Computed values

Calculations on electron carriers in ScZrTaO6 (space group P42nm, no. 102) with r2SCAN + spin-orbit coupling yield a Seebeck coefficient at 600 K (doping 1e+18 per cm³) of -776 μV/K, a Seebeck coefficient at 600 K (doping 1e+19 per cm³) of -578 μV/K, a Seebeck coefficient at 600 K (doping 1e+20 per cm³) of -380 μV/K and a Seebeck coefficient at 600 K (doping 1e+21 per cm³) of -187 μV/K. With r2SCAN+rVV10, we obtain for GeAs4Se8 (space group F-43m, no. 216) a mean on site force constant (Ge) of 181 N/m, a mean on site force constant (As) of 96 N/m and a mean on site force constant (Se) of 94 N/m. With r²SCAN, we obtain for Na2OsO4 (space group P-62m, no. 189) (remark: has imaginary modes) a most imaginary phonon frequency of -190 cm-1, a highest phonon frequency of 854 cm-1 and a highest longitudinal phonon frequency at gamma of 854 cm-1. Calculations on orthorhombic AgInS2 (at 300 K) with r²SCAN yield a frequency below which heat is carried (50%) of 23 cm-1 and a frequency below which heat is carried (90%) of 85 cm-1. Calculations on NiTi2O2(PO4)2 (space group P21/c) with r2SCAN+U yield a highest phonon frequency of 1222 cm-1, a highest longitudinal phonon frequency at gamma of 1217 cm-1, a mean phonon frequency of 483 cm-1, a Debye temperature of the mean phonon frequency of 927 K, a widest phonon gap of 158 cm-1 and a zero point energy of 89.8 meV/atom. Calculations on SrMnAsF (space group P4/nmm, no. 129) with r2SCAN and HSE06 yield an electronic permittivity of 6.14, an ionic permittivity of 6.15, a refractive index of 2.48, a birefringence of 0.582, a reflectance below the gap of 0.181 and an electronic polarisability of 11.7 Å³ per formula unit. With r²SCAN, we obtain for BaSrZn2O2Te2 (space group P3m1, no. 156) (at 300 K) a lattice thermal conductivity within one 100 nm grain (a) of 3.5 W/(m K), a lattice thermal conductivity within one 100 nm grain (b) of 3.5 W/(m K) and a lattice thermal conductivity within one 100 nm grain (c) of 1.1 W/(m K). Calculations on WTe3O12 (space group P2, no. 3) with r²SCAN yield an electron Frohlich coupling of 1.63, an electron polaron binding of 124 meV, an electron polaron mass of 0.81 m_e and a mean longitudinal polar phonon of 74 meV.